Calculated properties

## Li2ZnSiS2Te2 (C2)
DFT-PBEsol results
volumetric mass density: 3.880 g/cc
nearest-neighbor distance averaged over all atoms: 2.329 angstrom
cell parameter a: 12.94 angstrom
unit cell dimension b: 5.644 angstrom
c-axis lattice parameter: 5.418 angstrom
angle β between the conventional lattice vectors a and c: 112.6 deg

## ZrTeSe (Cm)
DFT-PBEsol results
volumetric mass density: 7.068 g/cc
nearest-neighbor distance averaged over all atoms: 2.800 angstrom
cell parameter a: 10.80 angstrom
unit cell dimension b: 3.714 angstrom
c-axis lattice parameter: 8.135 angstrom
angle β between the conventional lattice vectors a and c: 120.9 deg

## Mn2Al5Cd7 (C2)
DFT-r2SCAN results
volumetric mass density: 6.391 g/cc
nearest-neighbor distance averaged over all atoms: 2.737 angstrom
cell parameter a: 7.309 angstrom
unit cell dimension b: 8.526 angstrom
c-axis lattice parameter: 8.607 angstrom
angle β between the conventional lattice vectors a and c: 91.58 deg

## Y4P4Te3Se (Cm)
DFT-PBEsol results
volumetric mass density: 5.797 g/cc
nearest-neighbor distance averaged over all atoms: 2.727 angstrom
cell parameter a: 7.912 angstrom
unit cell dimension b: 7.685 angstrom
c-axis lattice parameter: 9.565 angstrom
angle β between the conventional lattice vectors a and c: 112.0 deg

## Zr5GaCdIn (Ima2)
DFT-r2SCAN results
volumetric mass density: 7.245 g/cc
nearest-neighbor distance averaged over all atoms: 2.862 angstrom
cell parameter a: 5.446 angstrom
unit cell dimension b: 11.25 angstrom
c-axis lattice parameter: 11.27 angstrom
average nearest-neighbor distance around Cd (CN = 10): 3.076 angstrom

## Rh4Cu3NiAl4 (Amm2)
DFT-r2SCAN results
volumetric mass density: 6.851 g/cc
nearest-neighbor distance averaged over all atoms: 2.469 angstrom
cell parameter a: 5.568 angstrom
unit cell dimension b: 8.521 angstrom
c-axis lattice parameter: 7.855 angstrom
average nearest-neighbor distance around Cu (CN = 10): 2.747 angstrom

## Al5GaP5As (P1)
DFT-HSE06 results
volumetric mass density: 2.878 g/cc
nearest-neighbor distance averaged over all atoms: 2.376 angstrom
cell parameter a: 5.508 angstrom
unit cell dimension b: 6.745 angstrom
c-axis lattice parameter: 7.790 angstrom
average nearest-neighbor distance around Ga (CN = 4): 2.379 angstrom

## ordered Ta0.25Nb0.75Zn (I4mm)
DFT-r2SCAN results
volumetric mass density: 8.987 g/cc
nearest-neighbor distance averaged over all atoms: 2.758 angstrom
cell parameter a: 4.838 angstrom
c-axis lattice parameter: 11.39 angstrom
average nearest-neighbor distance around Ta (CN = 10): 2.807 angstrom
average nearest-neighbor distance around Nb (CN = 10): 2.812 angstrom

## La2Lu2Co2Sn5 (Cm)
DFT-r2SCAN results
volumetric mass density: 8.353 g/cc
nearest-neighbor distance averaged over all atoms: 2.763 angstrom
cell parameter a: 13.90 angstrom
unit cell dimension b: 4.476 angstrom
c-axis lattice parameter: 10.78 angstrom
angle β between the conventional lattice vectors a and c: 127.4 deg

## VTaGe (P-62m)
DFT-r2SCAN results
volumetric mass density: 10.96 g/cc
nearest-neighbor distance averaged over all atoms: 2.558 angstrom
cell parameter a: 6.792 angstrom
c-axis lattice parameter: 3.466 angstrom
average nearest-neighbor distance around V (CN = 12): 2.810 angstrom

## Hg3SSe2 (Cc)
DFT-r2SCAN results
volumetric mass density: 7.699 g/cc
nearest-neighbor distance averaged over all atoms: 2.608 angstrom
cell parameter a: 7.476 angstrom
unit cell dimension b: 12.96 angstrom
c-axis lattice parameter: 7.474 angstrom
angle β between the conventional lattice vectors a and c: 109.4 deg

## Fe3S4 (P6_3/m)
DFT-r2SCAN results
volumetric mass density: 3.950 g/cc
nearest-neighbor distance averaged over all atoms: 2.375 angstrom
cell parameter a: 9.086 angstrom
c-axis lattice parameter: 3.478 angstrom
average nearest-neighbor distance around Fe (CN = 8): 2.575 angstrom
measured: Fe3S4 (greigite, Fd-3m): density 4 g/cm³

## Co3CSn (R-3m)
DFT-r2SCAN results
volumetric mass density: 9.104 g/cc
nearest-neighbor distance averaged over all atoms: 2.072 angstrom
average nearest-neighbor distance around C (CN = 6): 1.914 angstrom

## Ti5SiO12 (P1)
DFT-PBEsol results
volumetric mass density: 2.396 g/cc
nearest-neighbor distance averaged over all atoms: 1.757 angstrom
cell parameter a: 5.390 angstrom
unit cell dimension b: 8.178 angstrom
c-axis lattice parameter: 8.192 angstrom
average nearest-neighbor distance around Si (CN = 4): 1.632 angstrom

## RbCuMnS2 (I-4m2)
DFT-HSE06 results
volumetric mass density: 3.980 g/cc
nearest-neighbor distance averaged over all atoms: 2.656 angstrom
average nearest-neighbor distance around S (CN = 4): 2.440 angstrom

## ordered BiI0.5Br2.5 (P1)
r2SCAN+D3(BJ) results
volumetric mass density: 5.281 g/cc
nearest-neighbor distance averaged over all atoms: 2.891 angstrom
cell parameter a: 7.186 angstrom
unit cell dimension b: 7.241 angstrom
c-axis lattice parameter: 7.733 angstrom
average nearest-neighbor distance around Br (CN = 2): 2.885 angstrom

## SnSi3O8 (P3)
DFT-HSE06 results
volumetric mass density: 2.592 g/cc
nearest-neighbor distance averaged over all atoms: 1.633 angstrom
cell parameter a: 5.221 angstrom
c-axis lattice parameter: 8.981 angstrom
average nearest-neighbor distance around Si (CN = 4): 1.610 angstrom
average nearest-neighbor distance around Sn (CN = 4): 1.915 angstrom

## MoPd3Rh5 (Imm2)
DFT-r2SCAN results
volumetric mass density: 12.08 g/cc
nearest-neighbor distance averaged over all atoms: 2.669 angstrom
cell parameter a: 3.826 angstrom
unit cell dimension b: 8.187 angstrom
c-axis lattice parameter: 8.163 angstrom
average nearest-neighbor distance around Pd (CN = 12): 2.724 angstrom

## RbTlIn2Cl4 (P2/m)
DFT-PBEsol results
volumetric mass density: 4.271 g/cc
nearest-neighbor distance averaged over all atoms: 3.165 angstrom
cell parameter a: 7.783 angstrom
unit cell dimension b: 4.501 angstrom
c-axis lattice parameter: 7.785 angstrom
angle β between the conventional lattice vectors a and c: 109.5 deg

## MgAu5Al2 (Cmmm)
DFT-r2SCAN results
volumetric mass density: 13.23 g/cc
nearest-neighbor distance averaged over all atoms: 2.764 angstrom
cell parameter a: 6.348 angstrom
unit cell dimension b: 6.567 angstrom
c-axis lattice parameter: 6.399 angstrom
average nearest-neighbor distance around Mg (CN = 12): 2.889 angstrom

## La2MnRh4B4 (C2/m)
DFT-r2SCAN results
volumetric mass density: 8.385 g/cc
nearest-neighbor distance averaged over all atoms: 2.303 angstrom
cell parameter a: 5.457 angstrom
unit cell dimension b: 11.37 angstrom
c-axis lattice parameter: 5.692 angstrom
angle β between the conventional lattice vectors a and c: 117.9 deg

## PbSiGe16C2 (Pm)
DFT-PBEsol results
volumetric mass density: 5.504 g/cc
nearest-neighbor distance averaged over all atoms: 2.310 angstrom
cell parameter a: 6.951 angstrom
unit cell dimension b: 3.846 angstrom
c-axis lattice parameter: 16.21 angstrom
angle β between the conventional lattice vectors a and c: 98.21 deg

## ordered Zr0.5Ti1.5CuAu3 (I4mm)
DFT-r2SCAN results
volumetric mass density: 12.90 g/cc
nearest-neighbor distance averaged over all atoms: 2.745 angstrom
cell parameter a: 4.820 angstrom
c-axis lattice parameter: 17.11 angstrom
average nearest-neighbor distance around Zr (CN = 10): 2.815 angstrom
average nearest-neighbor distance around Ti (CN = 10): 2.810 angstrom

## TiV3Cr8 (P-4m2)
DFT-r2SCAN results
volumetric mass density: 6.843 g/cc
nearest-neighbor distance averaged over all atoms: 2.488 angstrom
average nearest-neighbor distance around Ti (CN = 16): 2.811 angstrom
average nearest-neighbor distance around V (CN = 16): 2.802 angstrom